Computed values

[r2SCAN] RbY(SeO3)2 [Pnma]: work of adhesion to Al(001) by r2SCAN = 0.18 J/m², energy of the interface with Al(001) by r2SCAN = 1.21 J/m², wetting ratio with Al(001) by r2SCAN = 0.08